gas-phase reaction YCp3 + NH3 → YCp2(NH2) + CpH by r2SCAN-D4//PBE0-D3(BJ) (remark: not checked against measurements) → reaction enthalpy ΔHr at T = 298 K 83.1 kJ/mol
bare ruthenium(0001), reaction EtOH → C2H5O* + H* (by C-H scission; EtOH = ethanol), supercell area of 1.01 nm² by optB88-vdW//r2SCAN+rVV10 (remark: not checked against measurements) → reaction energy before product desorption, relative to the separated reactants -0.89 eV